Compound; Space group; System; Functional; Remark; Result; measured
PtAl (110); #123; 13.7-Å-thick slab; PBE; -; vacuum work function 4.82 eV; -
CsCl-type VMn (110); -; 10.2-Å-thick slab; PBE; doubtful; vacuum work function 4.72 eV; -
LiSi2N3; Cmc21; (110) surface, 4.6 Å film; PBE+D3; -; ionization potential (IP) 5.22 eV; -
LiSiNO; #29; Ag at the Li position, substituted fraction x = 1/8; PBE; doubtful: it includes the strain energy of another functional's geometry; ΔE_sub 3.84 eV; -
Nb₂WMoS₈; #25; -; PBE+D3(BJ); -; near-Fermi-level density of states (DOS, window half-width ≈ 0.4 eV) 0.438 states/eV per atom; -
CaF2-type CoSi₂; -; -; PBE; doubtful: it includes the strain energy of another functional's geometry; E_form -0.41 eV atom⁻¹; formation enthalpy = -0.341 eV/atom (CaF2 type, 298 K)
AgNiCuAl (110); #99; 8.2-Å-thick slab; PBEsol; -; surface energy σ 1.51 J/m^2; -
γ-ZnCl₂; -; Sb at the Zn position, substituted fraction x = 1/8; PBE+D3(BJ); -; "net spin magnetisation per cell 1 Bohr magnetons; largest single-site spin moment (m_max) 0.332 Bohr magnetons"; -
B2 TiRu (110); #221; 13.1-Å-thick slab; PBEsol; doubtful: it includes the strain energy of another functional's geometry; surface energy σ 2.84 J/m^2; -
Cd₆S₅Se; #8; -; HSE06@PBE; -; theoretical VBM–CBM gap 1.90 eV; -
GeSb₂Se₂Te₂; #160; free-standing 2D crystal, 2 layers thick; LDA; doubtful; vacuum work function 6.07 eV; -
NiTe; -; (10-10)-cut slab, thickness ≈ 14 Å, Se substituted for the outermost Te; PBE+D2; -; near-Fermi-level density of states (DOS, window half-width ≈ 0.2 eV) 0.632 states/eV per atom; -
InGaN2; P3m1; (11-20) surface, 10.1 Å film; WC; doubtful: it includes the strain energy of another functional's geometry; surface energy σ 1.39 J/m^2; -
HfTiN2; P4/mmm; (110) surface, 4.4 Å film; PBE; -; surface energy σ 1.38 J/m^2; -
CV₂; #164; neutral vanadium-site vacancy, (0001) biaxial strain ε = +2.25%, 27-atom cell, C-rich limit; PBEsol; -; formation energy E_f 4.05 eV; -
cubic diamond (C); -; -; PBEsol; -; theoretical VBM–CBM gap 4.38 eV; band gap = 5.5 eV (diamond, 300 K)
ThAu₂Al₂; #129; neutral Au-site vacancy (4-fold site), relative to the pure elements, supercell of 30 atoms; PBEsol; -; formation energy E_f 2.03 eV; -
Ta2Nb3N5; P-6m2; neutral Nb vacancy (site 2 of 2), 40-atom cell; r2SCAN; -; near-Fermi-level density of states (DOS, window half-width ≈ 0.4 eV) 0.192 states/eV per atom; -
ordered Ge₀.₅Si₀.₅O₂ (010); #7; 14.1-Å-thick slab; HSE06@PBE; -; theoretical VBM–CBM gap 4.90 eV; -
BaSrNb₂O₆; #123; -; r2SCAN; -; cell volume per atom 13.5 A^3/atom; -
Fe₂B; #140; Mn at the Fe position, 6.25% Mn doping; PBEsol; -; "unit-cell parameter a 4.986 Å; lattice parameter c 4.142 Å; mean distance between the dopant and its 15 nearest neighbours 2.447 Å; per-atom volume change ΔV/V_0 -0.336 %"; -
ordered Sc₀.₅Ga₀.₅N (11-20); #156; 5.0-Å-thick slab; HSE03; -; ionization potential (IP) 4.87 eV; -
LiCuBr2; Pmn21; (100) surface, 4.0 Å film; LDA; -; electron affinity (EA) 2.60 eV; -
Cs₂PtC₂; #164; -; r2SCAN; -; theoretical VBM–CBM gap 1.33 eV; -